CsNbCl₆ (caesium hexachloroniobate(V)) in R3̄ by PBE => net magnetic moment 0.0 μB per atom
AlCa₂Pt in Amm2 by r²SCAN => net magnetic moment 0.0 μB per atom
Sr2ZnH6 in Fm-3m by r²SCANh => net magnetic moment 0.0 μB per atom
NaSTl in P2₁/m by r²SCAN+rVV10 => net magnetic moment 0.0 μB per atom
Ca₂MnN₃ in Immm by r²SCAN+rVV10 => net magnetic moment 0.2 μB per atom
LiMn2P2 in I4/mmm by r²SCAN => net magnetic moment 0.0 μB per atom
Be₂Fe₆Ru in R3̄ by r²SCAN => net magnetic moment 1.7 μB per atom
Bi2AcO4Cl in P4/mmm by r²SCAN+rVV10 => net magnetic moment 0.0 μB per atom